Computed values

TiMo3Ga2C2 in P3m1 by DFT-r2SCAN -> optical absorption per unit volume of a small spherical particle in water between 400 and 700 nm 12 μm²/μm³, optical absorption per unit volume of a small spherical particle in water between 700 and 1350 nm 4.7 μm²/μm³
Sr4V2O9 in P-3c1, trigonal by DFT-r2SCAN -> mean atoms-in-molecules (AIM) basin volume for Sr 17.0 Å^3, mean atoms-in-molecules (AIM) basin volume for V 6.5 Å^3, mean atoms-in-molecules (AIM) basin volume for O 14.6 Å^3
Pb3O(OH)2I2 in C2/m by DFT-r2SCAN -> mean Bader charge on lead atoms 1.29 e, mean Bader charge on oxygen atoms -1.23 e, mean Bader charge on hydrogen atoms 0.56 e, mean Bader charge on iodine atoms -0.64 e
GaV2S4 in Imm2, orthorhombic by DFT-r2SCAN -> DOS at EF 0.20 per eV per atom
Rb2LiUS4 in P2/m, monoclinic by r2SCAN+rVV10 -> calculated Eg^dir 1.11 eV, calculated Eg (with SOC) 0.81 eV
CuSe2 in P63/mmc, hexagonal by DFT-r2SCAN -> DOS at EF 0.48 per eV per atom
Na3Cr2VTe6 in C2/m, monoclinic by DFT-HSE06 -> calculated Eg^dir 0.58 eV
Ba2V3O9 in P21, monoclinic by r2SCAN+U -> magnetic transition temperature (MFA) 9.5 K, Curie–Weiss θ -9.4 K, spin wave (SW) bandwidth WSW 4.9 meV, largest spin-wave velocity 2.2 km/s
La2Pt5Cu5 in Pmmm, orthorhombic by DFT-r2SCAN -> L* 82, CIELAB a* (+ red, − green) -1, CIELAB yellow-blue coordinate b* 4, chroma in the CIE L*a*b* colour space 4
Ti4InGa5 in P4/m by DFT-r2SCAN -> mean atoms-in-molecules (AIM) basin volume for Ti 12.0 Å^3, mean atoms-in-molecules (AIM) basin volume for In 22.1 Å^3, mean atoms-in-molecules (AIM) basin volume for Ga 18.4 Å^3
Mn4CoIrSi2 in P-4m2, tetragonal by DFT-r2SCAN -> volume dependence of the magnetic moment, ∂ln m/∂ln V 1.13, hydrostatic bulk modulus 180 GPa
Ti2MoSb in P4/mmm, tetragonal by DFT-r2SCAN -> C11 225 GPa, C12 129 GPa, C13 91.4 GPa, C33 306 GPa, C44 68.1 GPa, C66 69.4 GPa
Pd9Au2Sn in P4/mmm by DFT-r2SCAN -> plasma frequency 3.89 eV, RMS Fermi velocity 3.32 ×10⁵ m/s, product of resistivity and mean free path 13.4 ×10⁻¹⁶ Ω m², smallest intraband plasma frequency 3.44 eV, largest intraband plasma frequency 4.09 eV, resistivity × MFP along the best axis 12.9 ×10⁻¹⁶ Ω m²
Ni2RhIr2 in C2/m, monoclinic by DFT-r2SCAN -> occupation n_3d per Ni atom 8.8, EF-referenced center of mass of the occupied Ni 3d partial DOS -1.96 eV, occupation n_4d per Rh atom 8.2, EF-referenced center of mass of the occupied Rh 4d partial DOS -3.33 eV, occupation n_5d per Ir atom 7.9, EF-referenced center of mass of the occupied Ir 5d partial DOS -3.83 eV
Rb2La2PuO6 in C2/m, monoclinic by r2SCAN+U -> mean Bader charge on rubidium atoms 0.84 e, mean Bader charge on lanthanum atoms 2.07 e, mean Bader charge on plutonium atoms 2.36 e, mean Bader charge on oxygen atoms -1.36 e
Ni2Pd13 in P-1, triclinic by DFT-r2SCAN -> E_form 0.00 eV/atom
ordered Mg0.5Zn0.5SiP2 in I-4, tetragonal by r2SCAN shifted to the HSE06 gap -> long-wavelength refractive index 2.89, optical dielectric constant 8.37, real part of the complex refractive index at 589 nm 3.17, birefringence Δn at long wavelengths 0.009, birefringence value (Δn) at λ = 589 nm 0.024, E_onset (direct absorption, α = 1/μm) 2.80 eV
NiZnGa in Pmmm, orthorhombic by DFT-r2SCAN -> L* 70, CIELAB a* (+ red, − green) 12, CIELAB yellow-blue coordinate b* 6, chroma in the CIE L*a*b* colour space 13
CsLiNpBr5 in P-1, triclinic by r2SCAN+rVV10 -> hole effective mass at 14° from the a* axis 13 m₀, hole effective mass mh* at 9° from [010] 50 m₀
In4Br3F in Pmn21, orthorhombic by r2SCAN+rVV10 -> main component Vzz of the EFG tensor at F 3.39 ×10²¹ V/m², EFG asymmetry (F) 0.44
Cu2ZnAsS4 in I-42m, tetragonal by DFT-r2SCAN -> C11 99.1 GPa, C12 64.2 GPa, C13 65.5 GPa, C33 96.0 GPa, C44 13.4 GPa, C66 18.8 GPa
KCuC2 in P42/mmc, tetragonal by DFT-r2SCAN -> bandgap pressure coefficient αP -119 meV/GPa, calculated volumetric deformation potential of the energy gap 1.90 eV, calculated derivative of the smallest direct gap with respect to ln V 1.90 eV, hydrostatic bulk modulus 15.9 GPa
K2TcN3 in Cmcm, orthorhombic by DFT-r2SCAN -> hole effective mass along b 5.9 m₀, hole effective mass along c 6.1 m₀
Mg2PdAu4Zn in P4/mmm, tetragonal by DFT-r2SCAN -> occupation n_4d per Pd atom 9.6, EF-referenced center of mass of the occupied Pd 4d partial DOS -2.54 eV, occupation n_5d per Au atom 9.8, EF-referenced center of mass of the occupied Au 5d partial DOS -4.94 eV, occupation n_3d per Zn atom 10, EF-referenced center of mass of the occupied Zn 3d partial DOS -7.85 eV
MgCdIn4S8 in R3m by DFT-r2SCAN -> E_form -0.92 eV/atom
Rb3SmY2S6 in C2/m, monoclinic by r2SCAN+rVV10 -> hole effective mass along b 0.68 m₀, effective hole mass parallel to a 0.68 m₀, hole effective mass perpendicular to the ab plane 4.4 m₀
C24H30B2N2O2 in P-1, triclinic by r2SCAN+rVV10 -> C24 0.1 GPa, C25 2.9 GPa, C26 -3.5 GPa, C34 -1.1 GPa, C35 -2.1 GPa, C36 0.1 GPa
La3Ru3Zn in P21/m, monoclinic by DFT-r2SCAN -> DOS at EF 0.60 per eV per atom
La6PtP2Se3 in C2/m by r2SCAN+rVV10 -> calculated band gap Eg 0.00 eV
Sr2YAgSe4 in P2/m, monoclinic by r2SCAN+rVV10 -> main component Vzz of the EFG tensor at Ag 3.29 ×10²¹ V/m², EFG asymmetry (Ag) 0.08, main component Vzz of the EFG tensor at Y -3.24 ×10²¹ V/m², EFG asymmetry (Y) 0.50
MgTiF5 in C2/c, monoclinic by r2SCAN+U -> magnetic moment per atom 0.00 Bohr magnetons per atom
In2HfI6 in R-3 by r2SCAN+rVV10 -> C11 24.5 GPa, C12 15.3 GPa, C13 8.1 GPa, C33 18.6 GPa, C44 6.7 GPa, C14 2.9 GPa